Calculated properties

According to DFT (PBEsol), tetragonal CaVNiAs$_2$ [I$\bar{4}$m2] (in the SrVNiAs$_2$ lattice) has a lowest optical phonon at the zone centre (negative if imaginary) of 90.99 cm⁻¹.